DFT results

When ScFeC2 in Amm2 is calculated with MACE-MPA-0 (machine-learned potential), the volume is 10.6 Å³ per atom.
We ran HSE06 on K5AgO2Se in P4/mmm and found that its volume is 28.7 Å³ per atom.
When LaRuOsSi2 in I-4m2 is calculated with PBEsol, the volume is 17.4 Å³ per atom.
When AgNCO in Pm (Pm order with 100% unlike pairs) is calculated with rVV10, the volume is 14.9 Å³ per atom.
When LiCuN in Pmn21 is calculated with SevenNet-0 (machine-learned potential) (remark: doubtful: it relaxed to a cell whose proportions differ from the given one's by over 8%), the volume is 10.9 Å³ per atom.
When Ca2ZrS2Se2 in I4/mmm (at 1 GPa) is calculated with r2SCAN, the volume is 25.6 Å³ per atom.
When C10H10Cl2CdN6O2 in P-1 (biaxially strained by +2.4% in the (001) plane) is calculated with HSE06+D3, the volume is 11.3 Å³ per atom.
We ran r2SCAN on Cu2CdGeS3Se in Cm and found that its volume is 20.6 Å³ per atom.
When Nb3CrAl2C2 in P3m1 is calculated with r2SCAN, the volume is 13.7 Å³ per atom.
When CrCo in Pnma is calculated with SOGGA11, the volume is 11.4 Å³ per atom.
When La4Ir3Zn in Pmm2 is calculated with PET-MAD-S 1.6 (machine-learned potential), the volume is 24.2 Å³ per atom.
We ran r2SCAN on Ag2CdSnSTe3 in Cc and found that its volume is 31.3 Å³ per atom.